First-principles data

Formula & Space group & System & Functional & Remark & Result \\
\hline
CrSn4C5 & P3m1 & - & DFT (LDA) & doubtful: it includes the strain energy of another functional's geometry & ΔEf 0.86 eV/atom \\
Ti2NbAl5 & I4/mmm & +4.5% shear strain between [100] and [001] & PET-OMat-S (machine-learned potential) & - & elastic strain energy 9.861 meV per atom; shear component of the stress tensor 4.282 GPa \\
La2GeBr2 & R-3m & - & r2SCAN+D3(BJ) & - & CBM effective mass 0.44 m₀ \\
Ta2VSnSe8 & P3m1 & -3% uniaxial strain along [11-20] & DFT-HSE06 & - & net magnetic moment μ 0.12 μ_B/atom \\
Al3Ga4P6As & R3m & - & GFN1-xTB (tight binding) & - & V/N 22.1 Å3/atom \\
AgMnF3 & Pm-3m & - & SCAN & - & V/N 13.5 Å3/atom \\
C6H16CoN10O8 & P-1 & +2.4% biaxial strain in the (001) plane & r2SCAN+D3(BJ) & - & net magnetic moment μ 0.07 μ_B/atom \\
Mo2ZnO4 & Fd-3m & -1.5% uniaxial strain along [110] & DFT-PBEsol & - & calculated bandgap energy 0.00 eV \\